Calculated properties

crystal, space group, system, functional, average outward displacement of the defect's nearest neighbors [Å], maximum host-atom displacement [Å]
trigonal La3P2S, P-3m1, "neutral vacancy on the P sublattice, cell size N_atoms = 54", DFT-r2SCAN, 0.077, 0.080
cubic SrGd2O4, Fd-3m, "neutral vacancy on the O sublattice, cell size N_atoms = 28", DFT-PBEsol, 0.078, 0.098
Sc4Rh2PtGa, R-3m, "neutral Ga vacancy, 32-atom cell", DFT-r2SCAN, -0.086, 0.098
rhombohedral Zr7CrN8, R-3m, "neutral vacancy on the Zr sublattice (site 1 of 4), cell size N_atoms = 48", DFT-r2SCAN, 0.091, 0.097
rhombohedral SnGe, R3m, "neutral vacancy on the Sn sublattice (site 5 of 7), cell size N_atoms = 42", DFT-r2SCAN, -0.685, 2.413
Sn3Ge7Si2, C2, "neutral Ge vacancy (site 6 of 6), 36-atom cell", DFT-r2SCAN, -0.224, 0.415
trigonal Al4As3Sb, P3m1, "neutral Al on the As site (site 4 of 6), cell size N_atoms = 64", DFT-r2SCAN, 0.096, 0.117
Ba8AgAs5, I-4, "neutral Ag-on-As antisite (site 1 of 2), 28-atom cell", DFT-r2SCAN, 0.139, 0.182